Formula, System, Theory, Remark, Net s spin on the atom (in its PAW sphere) [electrons], Net p spin on the atom (in its PAW sphere) [electrons]
amorphous InGaZnO4, "O atom (neighbours Ga at 1.93 Å (which has 3 O), In at 2.18 Å (6 O), In at 2.18 Å (5 O), In at 2.23 Å (4 O); 2.77 Å from the defect) at an O vacancy holding one H (charge 0; as H on metal; the missing O was bonded to 2 In and 1 Ga; nearest metals Ga at 2.1 Å, Ga at 2.3 Å, In at 2.5 Å, In at 2.7 Å and In at 3.4 Å)", DFT (r2SCAN), a learned potential made the glass; it may ionize in a larger cell; this form is never the stable one in HSE06, 0.009, 0.034